Calculated properties

| Formula | System | Theory | Remark | d_min(W–W) [Å] | Largest bond length d(W–W) [Å] | W–N(ads) bond length [Å] | W–C(ads) bond length [Å] |
|---|---|---|---|---|---|---|---|
| clean W(110) | surface W atom (bonded to 10 W, and to N and C of the adsorbate; 0.1 Å above the adsorbate-free surface's top heavy atom) beside reacted SiH2(NEt2)2 (split into C8H21N2Si (on W) and H (on W)), adsorbate coverage of 0.67 per nm² | r2SCAN+rVV10 | other products may be lower | 2.74 | 3.19 | 2.21 | 2.35 |